With r²SCAN ΔSCF on r²SCAN+rVV10 geometries, we obtain for an Al atom (in C4H10AlO; bonded to O and C, and to 2 O of the surface) of the adsorbed product of the step O-H* + AlMe2(OiPr) → O-AlMe(OiPr)* + CH4 on (101)-oriented α-cristobalite SiO2 with a single-silanol surface concentration of 4.9 × 10¹⁴ cm⁻² (coverage 0.61 × 10¹⁴ cm⁻²) (remark: not checked against measurements; the product may have lower forms) a core-level Al 2p3/2 binding-energy shift (relative to Al bonded to O and 2 C in gaseous AlMe2(OiPr)) of 0.00 eV, an initial-state part of the Al 2p3/2 shift (relative to Al bonded to O and 2 C in gaseous AlMe2(OiPr)) of 0.58 eV and a final-state (screening) part of the Al 2p3/2 shift (relative to Al bonded to O and 2 C in gaseous AlMe2(OiPr)) of -0.58 eV.
Calculations on a surface Al atom (bonded to 6 Ni and 4 Al, and to O of the adsorbate; 0.1 Å above the adsorbate-free surface's top heavy atom) beside intact adsorbed NO on clean (110) surface of NiAl (coverage 1.08 × 10¹⁴ cm⁻²) with PBEsol ΔSCF on r²SCAN+rVV10 geometries (remark: its lab check passed, but had no case like this) yield a core-level Al 2p3/2 binding-energy shift (relative to the substrate's own line) of 0.60 eV.
Calculations on an Al atom (in C3H9AlNO; bonded to O and N, and to 2 N of the surface) of the adsorbed product of the step N-AlMe(OiPr)* + NH3 → N-Al(NH2)(OiPr)* + CH4 (earlier: AlMe2(OiPr) monomer binds at N-H and loses Me as CH4) on (10-10) surface of AlN with one NH2 group bound to each outermost aluminum atom and one hydrogen atom to each outermost nitrogen atom (coverage 1.08 × 10¹⁴ cm⁻²) with r²SCAN ΔSCF on r²SCAN+rVV10 geometries (remark: not checked against measurements; the product may have lower forms) yield a core-level Al 2p3/2 binding-energy shift (relative to Al bonded to O and 2 C in gaseous AlMe2(OiPr)) of -1.73 eV, an initial-state part of the Al 2p3/2 shift (relative to Al bonded to O and 2 C in gaseous AlMe2(OiPr)) of -0.43 eV and a final-state (screening) part of the Al 2p3/2 shift (relative to Al bonded to O and 2 C in gaseous AlMe2(OiPr)) of -1.30 eV.
Calculations on a surface Al atom (bonded to 3 O and F, and to Cl of the adsorbate; 1.4 Å below the adsorbate-free surface's top heavy atom) beside intact adsorbed BCl3 on amorphous Al2O3 with 7.2 F per nm² (coverage 0.90 per nm²) with PBEsol ΔSCF on r²SCAN+rVV10 geometries (remark: its lab check passed, but had no case like this; one small patch, and a learned potential made the glass; the surface is metastable, as it has a lower form; partly dissociated, with a bond stretched by over 18%; at best metastable, as a reacted form is lower; a bond of the surface opens) yield a core-level Al 2p3/2 binding-energy shift (relative to the substrate's own line) of 0.40 eV.
Calculations on a surface Al atom (bonded to 6 Ru and 4 Al, and to Al of the adsorbate; 0.1 Å below the adsorbate-free surface's top heavy atom) beside intact adsorbed AlCl3 on clean (110) surface of RuAl (coverage 1.00 × 10¹⁴ cm⁻²) with RPBE ΔSCF on r²SCAN+rVV10 geometries (remark: its lab check passed, but had no case like this; at best metastable, as a reacted form is lower) yield a core-level Al 2p3/2 binding-energy shift (relative to the substrate's own line) of 0.23 eV.
Calculations on an Al atom (in AlCl; bonded to Cl, and to 2 O of the surface) of the adsorbed product of the step O-H* + O-AlCl2* → (O)2AlCl* + HCl (earlier: AlCl3 monomer binds at O-H and loses Cl as HCl) on Si(100)(2×1) with 0.5 ML OH and 0.5 ML H paired on each dimer, with OH confined to one side of the row (coverage 0.85 × 10¹⁴ cm⁻²) with PBEsol ΔSCF on r²SCAN+rVV10 geometries (remark: not checked against measurements; the product may have lower forms) yield a core-level Al 2p3/2 binding-energy shift (relative to Al bonded to 3 Cl in gaseous AlCl3) of -2.79 eV.